Computed values

PBEsol gives HfAu5Al4 intermetallic (P4/mmm, #123) a bulk modulus of 141 GPa.